{"compound": "amorphous SiO2 surface bearing 4.1 OH groups per nm²", "system": "reaction O-H* + MoO2Cl2 → O-MoO2Cl* + HCl at a full inhibitor layer of ethanol (bound by EtOH + OH* → C2H5O* + H2O; 3.4 per nm²), 1.45 nm² cell, gas at 10 Pa", "method": "transition-state theory on HSE06-D3(BJ)//r2SCAN+rVV10", "remark": "not checked against measurements; one patch of a glass that a learned potential made; the slab has a lower form; with estimated vibrations", "log10 of the net rate per site in s⁻¹, ignoring competing reactions (250 °C)": -7.1, "log10 of the net rate per site in s⁻¹, ignoring competing reactions (400 °C)": -5.8, "log10 of the net rate per site in s⁻¹, ignoring competing reactions (550 °C)": -4.9}